With r²SCAN+rVV10, we obtain for δ-HAlO$_2$ (Pmn2$_1$, orthorhombic) (-1.5% biaxial strain in the (001) plane) a strain-induced change in total energy of 5.059 meV/atom and an average of the two in-plane principal stresses (tension taken as positive) of -7.353 GPa.
With PET-MAD-S 1.6 (machine-learned potential), we obtain for potassium telluride (K$_2$Te) (Fm$\bar{3}$m, cubic) (+2% biaxial strain in the (001) plane) a strain-induced change in total energy of 2.897 meV/atom and an average of the two in-plane principal stresses (tension taken as positive) of 0.518 GPa.
With PET-OMAD-S (machine-learned potential), we obtain for rhombohedral KNbO3 (R3m) (-0.5% uniaxial strain along [0001]) a strain-induced change in total energy of 0.188 meV/atom and a σ (uniaxial, tension positive) of -0.960 GPa.
Calculations on zinc-blende ZnSe (F-43m) (+0.75% biaxial strain in the (001) plane) with Stillinger-Weber (force field) yield a strain-induced change in total energy of 0.739 meV/atom and an average of the two in-plane principal stresses (tension taken as positive) of 0.698 GPa.
With SCAN, we obtain for lonsdaleite Si (+1% biaxial strain in the (0001) plane) a strain-induced change in total energy of 2.986 meV/atom and an average of the two in-plane principal stresses (tension taken as positive) of 2.427 GPa.
With SevenNet-l3i5+D3(BJ) (machine-learned potential), we obtain for potassium yttrium sulfide (KYS$_2$) (R$\bar{3}$m, rhombohedral) (+1.5% biaxial strain in the (0001) plane) a strain-induced change in total energy of 3.207 meV/atom and an average of the two in-plane principal stresses (tension taken as positive) of 1.339 GPa.
Calculations on wurtzite ZnO (P6$_3$mc, hexagonal) (+2.4% biaxial strain in the (0001) plane) with SevenNet-l3i5 (machine-learned potential) yield a strain-induced change in total energy of 8.804 meV/atom and an average of the two in-plane principal stresses (tension taken as positive) of 4.639 GPa.
Calculations on half-Heusler ScNiSb (+2.4% uniaxial strain along [001], other dimensions held) with LDA yield a strain-induced change in total energy of 7.130 meV/atom and a σ (uniaxial, tension positive) of 5.189 GPa.
With AM05, we obtain for wurtzite GaN (P6$_3$mc, hexagonal) (-3% uniaxial strain along [0001]) a strain-induced change in total energy of 10.82 meV/atom and a σ (uniaxial, tension positive) of -10.16 GPa.
Calculations on magnesium zinc oxide (MgZnO$_2$) (R$\bar{3}$m, rhombohedral) (-0.8% uniaxial strain along [1-100]) with LDA yield a strain-induced change in total energy of 0.532 meV/atom and a σ (uniaxial, tension positive) of -2.342 GPa.
With PET-MAD-S 1.6 (machine-learned potential), we obtain for 3C-SiC (F$\bar{4}$3m, cubic) (+2% uniaxial strain along [110], other dimensions held) a strain-induced change in total energy of 5.775 meV/atom and a σ (uniaxial, tension positive) of 8.872 GPa.
Calculations on beryllium carbide (Be$_2$C) (Fm$\bar{3}$m, cubic) (+0.8% uniaxial strain along [111]) with optB86b-vdW yield a strain-induced change in total energy of 0.591 meV/atom and a σ (uniaxial, tension positive) of 3.484 GPa.
With r²SCAN+rVV10, we obtain for platinum sulfide (PtS) (P4$_2$/mmc, tetragonal) (-1.5% biaxial strain in the (001) plane) a strain-induced change in total energy of 4.594 meV/atom and an average of the two in-plane principal stresses (tension taken as positive) of -2.594 GPa.
With RPBE, we obtain for Ti$_2$CGe MAX phase (+1.5% uniaxial strain along [0001]) a strain-induced change in total energy of 2.049 meV/atom and a σ (uniaxial, tension positive) of 3.300 GPa.
With rSCAN, we obtain for B3 BeS (-0.5% uniaxial strain along [110]) a strain-induced change in total energy of 0.261 meV/atom and a σ (uniaxial, tension positive) of -0.893 GPa.
Calculations on AlB$_2$N$_2$P (P3m1, trigonal) (-1% biaxial strain in the (0001) plane) with r2SCAN yield a strain-induced change in total energy of 3.047 meV/atom and an average of the two in-plane principal stresses (tension taken as positive) of -5.163 GPa.